crystal	system	theory	remark	result
the reaction Ru(tmm)* → Ru* + tmm* on Ru(10-11)	tmm: trimethylenemethane	harmonic transition-state theory on optB88-vdW//rev-vdW-DF2	the same calculation in rev-vdW-DF2 missed its lab check on barriers; an earlier saddle may be higher	lg(k_fwd/s⁻¹) at 200 °C 10.2; lg(k_fwd/s⁻¹) at 300 °C 10.7; lg(k_fwd/s⁻¹) at 400 °C 11.0; log₁₀(k_−1/s⁻¹), reverse step, per site with θ = 1 for each reacting adsorbate, T = 300 °C 9.6
loss of one H atom from adsorbed CH₃C(CH₃)OH to the Cu(111) surface, leaving CH₃C(CH₃)O* and H*	-	harmonic transition-state theory on optB88-vdW//rev-vdW-DF2	the same calculation in rev-vdW-DF2 missed its lab check on barriers	lg(k_fwd/s⁻¹) at 200 °C 11.9; lg(k_fwd/s⁻¹) at 300 °C 12.4; lg(k_fwd/s⁻¹) at 400 °C 12.8; log₁₀(k_−1/s⁻¹), reverse step, per site with θ = 1 for each reacting adsorbate, T = 300 °C 5.3
HCOOH(ads) → HCO(ads) + OH(ads) on Cl-covered Mo(110), initial Cl coverage 8.9 atoms nm⁻²	1.12 nm² surface supercell	harmonic transition-state theory on optB88-vdW//rev-vdW-DF2	the same calculation in rev-vdW-DF2 missed its lab check on clean surfaces' barriers; the layer rearranges into a higher form than its reference, and a lower one may exist	lg(k_fwd/s⁻¹) at 200 °C -0.4; lg(k_fwd/s⁻¹) at 300 °C 1.4; lg(k_fwd/s⁻¹) at 400 °C 2.6; log₁₀(k_−1/s⁻¹), reverse step, per site with θ = 1 for each reacting adsorbate, T = 300 °C -0.9; log₁₀ of the reaction probability per gas-surface collision at 300 °C, without blocking by the layer -11.3
dissociation of adsorbed CH₃ into CH₂* and H* on Si-terminated C54 TiSi₂(111)	-	harmonic transition-state theory on r2SCAN+rVV10//rev-vdW-DF2	the same calculation in rev-vdW-DF2 missed its lab check on barriers	lg(k_fwd/s⁻¹) at 200 °C 4.3; lg(k_fwd/s⁻¹) at 300 °C 5.7; lg(k_fwd/s⁻¹) at 400 °C 6.8; log₁₀(k_−1/s⁻¹), reverse step, per site with θ = 1 for each reacting adsorbate, T = 300 °C 8.8
reaction IrCp(CO)2* → IrCp(CO)* + CO* on Al/Ir-terminated IrAl(110)	-	harmonic transition-state theory on RPBE//rev-vdW-DF2	-	lg(k_fwd/s⁻¹) at 200 °C 10.7; lg(k_fwd/s⁻¹) at 300 °C 11.1; lg(k_fwd/s⁻¹) at 400 °C 11.4; log₁₀(k_−1/s⁻¹), reverse step, per site with θ = 1 for each reacting adsorbate, T = 300 °C 3.8; common logarithm of the reaction probability per molecule striking the surface from the gas at 300 °C 0.0
reaction Rh(EtCp)(chd)* + O* → Rh(chd)* + cyclo[C(CH2CH3)(O)CHCHCHCH]* on Rh(111)	chd: 1,3-cyclohexadiene	harmonic transition-state theory on RPBE//rev-vdW-DF2	the path may rise further; a lower path, on which other bonds change too, may exist; only an estimate, as no saddle converged	log10 of the forward rate constant in s⁻¹ at 200 °C, per site at unit coverages 2.2; log10 of the forward rate constant in s⁻¹ at 300 °C, per site at unit coverages 3.9; log10 of the forward rate constant in s⁻¹ at 400 °C, per site at unit coverages 5.2; log₁₀(k_−1/s⁻¹), reverse step, per site with θ = 1 for each reacting adsorbate, T = 300 °C -3.1
surface reaction Al(CH₃)₂ClF_ads → Al(CH₃)₂Cl_ads + F_ads on RhAl(110), Al/Rh termination	-	harmonic transition-state theory on optB88-vdW//rev-vdW-DF2	the same calculation in rev-vdW-DF2 missed its lab check on barriers; only an estimate, as no saddle converged	lg(k_fwd/s⁻¹) at 200 °C 0.9; lg(k_fwd/s⁻¹) at 300 °C 2.8; lg(k_fwd/s⁻¹) at 400 °C 4.2; log₁₀(k_−1/s⁻¹), reverse step, per site with θ = 1 for each reacting adsorbate, T = 300 °C 7.1
surface reaction SiFI* → SiF* + I* on the Si-terminated MnP-type RhSi(011) surface (axes b < a < c)	-	harmonic transition-state theory on rev-vdW-DF2	this method missed its lab check on barriers	lg(k_fwd/s⁻¹) at 200 °C 8.9; lg(k_fwd/s⁻¹) at 300 °C 9.6; lg(k_fwd/s⁻¹) at 400 °C 10.1; log₁₀(k_−1/s⁻¹), reverse step, per site with θ = 1 for each reacting adsorbate, T = 300 °C 9.7
IrO(acac)(ad) → Ir(acac)(ad) + O(ad) on iridium (111)	acac: acetylacetonate	harmonic transition-state theory on RPBE//rev-vdW-DF2	-	lg(k_fwd/s⁻¹) at 200 °C 8.2; lg(k_fwd/s⁻¹) at 300 °C 8.8; lg(k_fwd/s⁻¹) at 400 °C 9.4; log₁₀(k_−1/s⁻¹), reverse step, per site with θ = 1 for each reacting adsorbate, T = 300 °C 13.1
reaction W(CH3C(CH2)(CH3)N)* → W* + CH3C(CH2)(CH3)N* on Si-terminated tetragonal WSi2(112)	-	harmonic transition-state theory on optB88-vdW//rev-vdW-DF2	the same calculation in rev-vdW-DF2 missed its lab check on barriers; the saddle has no imaginary mode on a rigid slab; the barrier may be too low, as DFT didn't follow the whole path; a much lower path may exist; an earlier saddle may be higher	lg(k_fwd/s⁻¹) at 200 °C -4.4; lg(k_fwd/s⁻¹) at 300 °C -1.5; lg(k_fwd/s⁻¹) at 400 °C 0.5; log₁₀(k_−1/s⁻¹), reverse step, per site with θ = 1 for each reacting adsorbate, T = 300 °C 3.6
the reaction AlCpI2* → AlCpI* + I* on Al-terminated Al3Ti(110)	-	harmonic transition-state theory on optB88-vdW//rev-vdW-DF2	the same calculation in rev-vdW-DF2 missed its lab check on barriers; no saddle was found on the path	lg(k_fwd/s⁻¹) at 200 °C 12.8; lg(k_fwd/s⁻¹) at 300 °C 12.9; lg(k_fwd/s⁻¹) at 400 °C 13.1; log₁₀(k_−1/s⁻¹), reverse step, per site with θ = 1 for each reacting adsorbate, T = 300 °C 13.1; common logarithm of the reaction probability per molecule striking the surface from the gas at 300 °C 0.0
MoO₂Br₂* + SiH₃* → MoO₂Br* + SiH₃Br* step on the (112) surface of tetragonal MoSi₂ with Si termination	-	harmonic transition-state theory on RPBE//rev-vdW-DF2	-	log10 of the forward rate constant in s⁻¹ at 200 °C, per site at unit coverages 0.5; log10 of the forward rate constant in s⁻¹ at 300 °C, per site at unit coverages 2.5; log10 of the forward rate constant in s⁻¹ at 400 °C, per site at unit coverages 3.9
the reaction Si3H8* + Br* → SiH3SiH2SiH2* + HBr* on Si-terminated ZrSi2(021) (axes c < a < b)	-	harmonic transition-state theory on RPBE//rev-vdW-DF2	a pose with a barely broken bond is lower	log10 of the forward rate constant in s⁻¹ at 200 °C, per site at unit coverages -4.5; log10 of the forward rate constant in s⁻¹ at 300 °C, per site at unit coverages -1.5; log10 of the forward rate constant in s⁻¹ at 400 °C, per site at unit coverages 0.7
the reaction SiBrCl* → SiBr* + Cl* on Si-terminated TiSi(210) (axes b < c < a)	-	harmonic transition-state theory on rev-vdW-DF2	this method missed its lab check on barriers	lg(k_fwd/s⁻¹) at 200 °C 11.2; lg(k_fwd/s⁻¹) at 300 °C 11.5; lg(k_fwd/s⁻¹) at 400 °C 11.7; log₁₀(k_−1/s⁻¹), reverse step, per site with θ = 1 for each reacting adsorbate, T = 300 °C 11.5
hydrogen transfer from adsorbed HCO to the N-terminated ε-TaN(101̄1) surface to form adsorbed CO	-	harmonic transition-state theory on optB88-vdW//rev-vdW-DF2	the same calculation in rev-vdW-DF2 missed its lab check on barriers; the saddle has no imaginary mode on a rigid slab; the barrier may be too low, as DFT didn't follow the whole path	lg(k_fwd/s⁻¹) at 200 °C -0.2; lg(k_fwd/s⁻¹) at 300 °C 2.3; lg(k_fwd/s⁻¹) at 400 °C 4.1; log₁₀(k_−1/s⁻¹), reverse step, per site with θ = 1 for each reacting adsorbate, T = 300 °C 5.4
surface reaction CHNH_ads → HCN_ads + H_ads on HfN(100), Hf/N termination	-	harmonic transition-state theory on optB88-vdW//rev-vdW-DF2	the same calculation in rev-vdW-DF2 missed its lab check on barriers; the program warned about an electronic state	lg(k_fwd/s⁻¹) at 200 °C 0.0; lg(k_fwd/s⁻¹) at 300 °C 2.3; lg(k_fwd/s⁻¹) at 400 °C 3.9; log₁₀(k_−1/s⁻¹), reverse step, per site with θ = 1 for each reacting adsorbate, T = 300 °C 0.3
elementary step SiFCH₃* + * → CH₃* + SiF* on Si-terminated NbSi₂(101̄2)	-	harmonic transition-state theory on r2SCAN+rVV10//rev-vdW-DF2	the same calculation in rev-vdW-DF2 missed its lab check on barriers	lg(k_fwd/s⁻¹) at 200 °C 2.3; lg(k_fwd/s⁻¹) at 300 °C 4.0; lg(k_fwd/s⁻¹) at 400 °C 5.1; log₁₀(k_−1/s⁻¹), reverse step, per site with θ = 1 for each reacting adsorbate, T = 300 °C -0.4
reaction CH3* → CH2* + H* on Al-terminated RuAl(100) precovered with 5.6 CH3 per nm²	1.07 nm² surface supercell	harmonic transition-state theory on RPBE//rev-vdW-DF2	the layer rearranges into a higher form than its reference, and a lower one may exist	lg(k_fwd/s⁻¹) at 200 °C -4.9; lg(k_fwd/s⁻¹) at 300 °C -1.9; lg(k_fwd/s⁻¹) at 400 °C 0.3
*H₂O + *Br → *HBr + *OH over Mo/N-terminated β-phase Mo₂N(001)	-	harmonic transition-state theory on optB88-vdW//rev-vdW-DF2	the same calculation in rev-vdW-DF2 missed its lab check on barriers; only an estimate, as no saddle converged	log10 of the forward rate constant in s⁻¹ at 200 °C, per site at unit coverages -2.5; log10 of the forward rate constant in s⁻¹ at 300 °C, per site at unit coverages 0.2; log10 of the forward rate constant in s⁻¹ at 400 °C, per site at unit coverages 2.1
the reaction cyclo[CCHCHCHCH]* → cyclo[CCCHCHCH]* + H* on Al-terminated Al3Ta(110)	-	harmonic transition-state theory on RPBE//rev-vdW-DF2	-	lg(k_fwd/s⁻¹) at 200 °C -0.5; lg(k_fwd/s⁻¹) at 300 °C 1.9; lg(k_fwd/s⁻¹) at 400 °C 3.6; log₁₀(k_−1/s⁻¹), reverse step, per site with θ = 1 for each reacting adsorbate, T = 300 °C 8.5
the reaction AlH(CH3)2I* → Al(CH3)2I* + H* on Al-terminated γ-TiAl(110)	-	harmonic transition-state theory on r2SCAN+rVV10//rev-vdW-DF2	the same calculation in rev-vdW-DF2 missed its lab check on barriers; an adsorbate has partly split; the slab's lower magnetic state isn't used; a reactant or product has no intact minimum	lg(k_fwd/s⁻¹) at 200 °C 13.0; lg(k_fwd/s⁻¹) at 300 °C 13.1; lg(k_fwd/s⁻¹) at 400 °C 13.1
reaction star-C4* → CCC* + C* on Si-terminated PtSi(011) (axes b < a < c)	star-C4: three bare carbon atoms around a fourth	harmonic transition-state theory on rev-vdW-DF2	this method missed its lab check on barriers; the surface itself rearranges	lg(k_fwd/s⁻¹) at 200 °C 6.3; lg(k_fwd/s⁻¹) at 300 °C 7.5; lg(k_fwd/s⁻¹) at 400 °C 8.4; log₁₀(k_−1/s⁻¹), reverse step, per site with θ = 1 for each reacting adsorbate, T = 300 °C 1.1
the reaction Ti(NH)I* + H* → Ti(NH)* + HI* on N/Ti-terminated TiN(100)	-	harmonic transition-state theory on rev-vdW-DF2	this method missed its lab check on barriers; no saddle, and the path may rise further	log10 of the forward rate constant in s⁻¹ at 200 °C, per site at unit coverages -12.7; log10 of the forward rate constant in s⁻¹ at 300 °C, per site at unit coverages -7.9; log10 of the forward rate constant in s⁻¹ at 400 °C, per site at unit coverages -4.5; log₁₀(k_−1/s⁻¹), reverse step, per site with θ = 1 for each reacting adsorbate, T = 300 °C 13.1
breakdown of CH₃NH already adsorbed on Si/Ti-terminated Ti₅Si₃(0001) into CH₃* and NH*	-	harmonic transition-state theory on optB88-vdW//rev-vdW-DF2	the same calculation in rev-vdW-DF2 missed its lab check on barriers; the program warned about an electronic state	lg(k_fwd/s⁻¹) at 200 °C 5.4; lg(k_fwd/s⁻¹) at 300 °C 6.8; lg(k_fwd/s⁻¹) at 400 °C 7.8; log₁₀(k_−1/s⁻¹), reverse step, per site with θ = 1 for each reacting adsorbate, T = 300 °C -11.2
CoCl₂* + B* → CoCl* + BCl* on Co(0001)	-	harmonic transition-state theory on r2SCAN+rVV10//rev-vdW-DF2	the same calculation in rev-vdW-DF2 missed its lab check on barriers; the saddle is only one stage's, and another may be higher; a lower path, on which other bonds change too, may exist; DFT didn't follow the whole path	log10 of the forward rate constant in s⁻¹ at 200 °C, per site at unit coverages 8.8; log10 of the forward rate constant in s⁻¹ at 300 °C, per site at unit coverages 9.5; log10 of the forward rate constant in s⁻¹ at 400 °C, per site at unit coverages 9.9; log₁₀(k_−1/s⁻¹), reverse step, per site with θ = 1 for each reacting adsorbate, T = 300 °C 5.6
surface reaction HCHO_ads → CH₂_ads + O_ads on CoSi(100), Co/Si termination	-	harmonic transition-state theory on r2SCAN+rVV10//rev-vdW-DF2	the same calculation in rev-vdW-DF2 missed its lab check on barriers; the energy of spin polarization is rev-vdW-DF2's; the slab's lower magnetic state isn't used	lg(k_fwd/s⁻¹) at 200 °C 5.8; lg(k_fwd/s⁻¹) at 300 °C 7.1; lg(k_fwd/s⁻¹) at 400 °C 8.0; log₁₀(k_−1/s⁻¹), reverse step, per site with θ = 1 for each reacting adsorbate, T = 300 °C 2.9; common logarithm of the reaction probability per molecule striking the surface from the gas at 300 °C 0.0
decomposition of adsorbed CH₃CH to adsorbed CH₃ and adsorbed CH on Al-terminated θ-CuAl₂(001)	-	harmonic transition-state theory on rev-vdW-DF2	this method missed its lab check on barriers	lg(k_fwd/s⁻¹) at 200 °C -3.3; lg(k_fwd/s⁻¹) at 300 °C -0.4; lg(k_fwd/s⁻¹) at 400 °C 1.7; log₁₀(k_−1/s⁻¹), reverse step, per site with θ = 1 for each reacting adsorbate, T = 300 °C -2.8
the reaction AlH(CH3)2* → Al(CH3)2* + H* on Al/Ni-terminated NiAl(110) precovered with 12.8 Al per nm²	0.94 nm² cell	harmonic transition-state theory on r2SCAN+rVV10//rev-vdW-DF2	the same calculation in rev-vdW-DF2 missed its lab check on clean surfaces' barriers; the surface itself rearranges	lg(k_fwd/s⁻¹) at 200 °C 10.6; lg(k_fwd/s⁻¹) at 300 °C 11.1; lg(k_fwd/s⁻¹) at 400 °C 11.4; common logarithm of the reaction probability per molecule striking the surface from the gas at 300 °C 0.0
splitting of SiHOH* into co-products OH* and SiH* on the (110) face of tungsten	-	harmonic transition-state theory on r2SCAN+rVV10//rev-vdW-DF2	the same calculation in rev-vdW-DF2 missed its lab check on barriers	lg(k_fwd/s⁻¹) at 200 °C 3.4; lg(k_fwd/s⁻¹) at 300 °C 5.0; lg(k_fwd/s⁻¹) at 400 °C 6.0; log₁₀(k_−1/s⁻¹), reverse step, per site with θ = 1 for each reacting adsorbate, T = 300 °C 3.3
reaction cyclo[C(CH2CH3)CH2CH2CHCH]* → EtCpH* + H* on Co/Si-terminated CoSi2(110)	EtCpH: 1-ethylcyclopentadiene	harmonic transition-state theory on RPBE//rev-vdW-DF2	-	lg(k_fwd/s⁻¹) at 200 °C 5.6; lg(k_fwd/s⁻¹) at 300 °C 6.8; lg(k_fwd/s⁻¹) at 400 °C 7.7; log₁₀(k_−1/s⁻¹), reverse step, per site with θ = 1 for each reacting adsorbate, T = 300 °C 10.8
conversion of HCl* to Cl* + H* on a δ-Ni₂Si(100) slab terminated by its Ni layer (bulk axes b < a < c)	-	harmonic transition-state theory on rev-vdW-DF2	this method missed its lab check on barriers; the saddle is mainly another motion than the bond's breaking	lg(k_fwd/s⁻¹) at 200 °C 12.6; lg(k_fwd/s⁻¹) at 300 °C 12.6; lg(k_fwd/s⁻¹) at 400 °C 12.6; log₁₀(k_−1/s⁻¹), reverse step, per site with θ = 1 for each reacting adsorbate, T = 300 °C 4.2; common logarithm of the reaction probability per molecule striking the surface from the gas at 300 °C 0.0
dissociation of adsorbed Sc(C2H5)Br2 into adsorbed Sc(C2H4)Br2 and H on the Al/Sc-terminated Al3Sc(111) surface	-	harmonic transition-state theory on rev-vdW-DF2	this method missed its lab check on barriers; the barrier may be too low, as DFT didn't follow the whole path	lg(k_fwd/s⁻¹) at 200 °C 6.0; lg(k_fwd/s⁻¹) at 300 °C 7.2; lg(k_fwd/s⁻¹) at 400 °C 8.1; log₁₀(k_−1/s⁻¹), reverse step, per site with θ = 1 for each reacting adsorbate, T = 300 °C 7.7